First-principles data

Task: estimate the DFT (r2SCAN) result for ZrTi3NbN5 (space group No. 160).
Answer: unit-cell edge length a 3.065 angstrom and c lattice constant 37.77 angstrom

Q: What does DFT (r2SCAN) give for a (11-20)-oriented surface of IrF3 (space group No. 167) (film thickness 9.9 Å)?
A: The computed direct band gap is 0.802 eV.

Task: estimate the hybrid DFT (HSE06) result for La4Cs4Se3STe4 (space group R3m).
Answer: energy relative to the composition-weighted average of LaCsSeTe and LaCsSTe in their R3m forms 0.893 meV atom⁻¹

Task: estimate the HISS result for a neutral vacancy on the Co sublattice (V_Co) in Hf2MnCo3 (space group No. 166) (supercell of 24 atoms).
Answer: electronic DOS in a window of about ±0.4 eV centered on the Fermi energy 0.403 states/eV per atom, degree of spin polarisation around E_F 1.08 %, total spin moment m_s of the cell 22.33 μ_B and maximum atom-resolved spin moment 3.587 μ_B

Q: What does DFT (PBEsol) give for Ba3Zn2P4 (space group C2/m)?
A: The modulus of rigidity (Hill average) is 32.35 GPa, the aggregate Young's modulus Y (VRH) is 80.29 GPa, the VRH Poisson's ratio is 0.241, the polycrystalline P-wave velocity is 4.381 km s⁻¹, the shear sound speed (polycrystalline) is 2.558 km s⁻¹ and the Debye temperature Θ_D from the average sound velocity is 289.3 K.

Task: estimate the BLYP result for SrPdP (space group P-6m2).
Answer: electronic DOS in a window of about ±0.2 eV centered on the Fermi energy 0.468 states/eV per atom and avg. Fermi velocity v_F 5.748 10⁵ m/s

Task: estimate the PET-OMat-S (machine-learned potential) result for a (001)-oriented surface of Hf2RuAu6 (space group No. 12) (film thickness 18.5 Å).
Answer: γ_surf 1.34 J m⁻²

Task: estimate the BEEF-vdW result for a Sn dopant on an Al site (Sn_Al) (site 3 of 4) in Al4Hf2ZrC6 (space group No. 160) (1-in-16 replacement).
Answer: electronic DOS in a window of about ±0.4 eV centered on the Fermi energy 0.129 states/eV per atom

Task: estimate the DFT (LDA) result for a Ge dopant on a Ga site (Ge_Ga) (site 1 of 2) in BaSrGa2Al2 (space group No. 99) (1-in-8 replacement) (remark: doubtful: it includes the strain energy of another functional's geometry).
Answer: ΔE_sub -0.14 eV

Q: What does DFT (PBEsol) give for FeCo2Pd3 (space group No. 8)?
A: The unit-cell edge length a is 4.623 angstrom, the length of lattice vector b is 2.660 angstrom, the c lattice constant is 12.61 angstrom, the ρ is 10.56 g/cm^3, the avg. NN distance r_NN is 2.492 angstrom and the average distance from Pd to its 12 nearest neighbors is 2.668 angstrom.

Q: What does PBEsol+DMFT give for NbW2Mo3 (space group No. 65)?
A: The maximum long-time d-shell magnetic moment in the paramagnetic phase is 0.034 μ_B and the maximum equal-time d-shell moment is 1.744 μ_B.

Q: What does hybrid DFT (HSE06) give for an atomically thin sheet of WTe2 (space group No. 187) (N = 3 layers)?
A: The computed direct band gap is 1.389 eV and the hole effective mass (harmonic mean over directions) is 0.362 m_0.